Calculated properties

DFT-LDA run on triclinic In3TeSeS2 in P-1 (remark: doubtful: it includes the strain energy of another functional's geometry) finished: ΔEf = -0.56 eV/atom
SevenNet-l3i5 (machine-learned potential) run on tetragonal Fe4PdPtB4 in P4/m finished: ω_max(Γ) of the simulation cell = 611.4 1/cm, Fe2PdB2–Fe2PtB2 mixing energy (P4/mbm endmembers as reference) = -1.711 meV atom⁻¹
HSE06 hybrid DFT run on Mg2Cd4Se5Te in P3m1, Be substituting for Mg (next to 3 Se and 1 Te), 1 in 8 (remark: doubtful: it includes the strain energy of another functional's geometry) finished: energy of substitution = 1.78 eV
r2SCAN+SOC run on Hf2PtSi2 in P4/mbm, (100) surface, 12.6 Å film finished: WF = 3.63 eV
DFT (PBEsol) run on orthorhombic Al6P2As3Sb in Pmm2 (remark: doubtful) finished: me* = 0.31 m₀
DFT (PBEsol) run on Zn2TiO4 in P4322, As substituting for Zn (6-fold site), 1 in 8 (remark: doubtful) finished: net spin magnetisation per cell = 0.215 Bohr magnetons, max. atomic spin moment ms = 0.058 Bohr magnetons
PET-OMAD-S (machine-learned potential) run on hexagonal Y4InSnC2 in P-6m2 finished: ΔEf = -0.52 eV/atom
PET-MAD-S 1.6 (machine-learned potential) run on La8As4SbP3 in I4/mmm finished: Hill shear modulus = 42.84 GPa, Young's modulus (Voigt–Reuss–Hill average) = 103.7 GPa, ω_max(Γ) of the simulation cell = 233.5 1/cm, La2AsSb–La2AsP mixing energy (P4/mmm endmembers as reference) = 3.397 meV atom⁻¹, polycrystalline Poisson's ratio ν (Hill average) = 0.210, speed of sound (longitudinal, polycrystalline) = 4.489 km/s
r2SCAN meta-GGA run on tetragonal BeHg4Te5 in I-4 (remark: doubtful: the gap is so narrow that the bands may be inverted) finished: hole conductivity effective mass (directional harmonic mean) = 0.065 m₀
DFT (PBEsol) run on orthorhombic Ru2PtCuAl2 in Cmmm finished: wavenumber of the lowest-lying optical phonon at the Brillouin zone centre (negative if imaginary) = 82.17 1/cm
BEEF-vdW run on orthorhombic Fe3PtNi2 in Pmma, (100) surface plane, 7.3 Å thick layer (remark: doubtful: it includes the strain energy of another functional's geometry) finished: E_surf = 2.23 J/m²
evGW0@r2SCAN run on monoclinic InGa3Se3S in Pm finished: calculated band gap Eg = 2.02 eV